sodium lithium titanium oxide (NaLiTi$_{4}$O$_{8}$) (F$\bar{4}$3m, #216)
functional: MACE-MPA-0 (machine-learned potential)
bulk modulus: 130 GPa

InBPSb (R3m, #160), on the lattice of InBPAs
functional: PET-OMat-S+D3(BJ) (machine-learned potential)
bulk modulus: 118 GPa

B2 NiGa (Pm-3m)
functional: LDA
bulk modulus: 185 GPa

Ga$_{4}$Al$_{4}$P$_{7}$Sb (Pm, #6)
functional: PET-MAD-S 1.6 (machine-learned potential)
bulk modulus: 75 GPa